Calculated properties

Ni4ZrHf2Ge4 in Immm was studied in r²SCAN, where its average QTAIM charge of Hf equals 1.66 e, its average QTAIM charge of Zr equals 1.54 e, its average QTAIM charge of Ni equals -0.44 e and its average QTAIM charge of Ge equals -0.78 e. SnAgCe in P63mc was studied in r²SCAN, where its average QTAIM charge of Ce equals 1.45 e, its average QTAIM charge of Ag equals -0.68 e and its average QTAIM charge of Sn equals -0.77 e. UPb2KBr8 in P2/m was studied in r2SCAN+U, where its average QTAIM charge of K equals 0.85 e, its average QTAIM charge of Pb equals 1.24 e, its average QTAIM charge of U equals 2.04 e and its average QTAIM charge of Br equals -0.67 e. Within r2SCAN+rVV10, spinel CdY2Se4 is found to have an average QTAIM charge of Y of 1.98 e, an average QTAIM charge of Cd of 0.90 e and an average QTAIM charge of Se of -1.21 e. InAgZrSc in F-43m was studied in r²SCAN, where its average QTAIM charge of Sc equals 1.45 e, its average QTAIM charge of Zr equals 1.12 e, its average QTAIM charge of Ag equals -1.17 e and its average QTAIM charge of In equals -1.40 e. Within r²SCAN, Pb2HIO6 in P1 is found to have an average QTAIM charge of Pb of 1.47 e, an average QTAIM charge of H of 0.61 e, an average QTAIM charge of I of 3.54 e and an average QTAIM charge of O of -1.18 e. Au4AgSr in F-43m was studied in r²SCAN, where its average QTAIM charge of Sr equals 1.45 e, its average QTAIM charge of Ag equals 0.01 e and its average QTAIM charge of Au equals -0.36 e. GaAg2PdSc4 in R-3m was studied in r²SCAN, where its average QTAIM charge of Sc equals 1.54 e, its average QTAIM charge of Pd equals -1.86 e, its average QTAIM charge of Ag equals -1.42 e and its average QTAIM charge of Ga equals -1.45 e.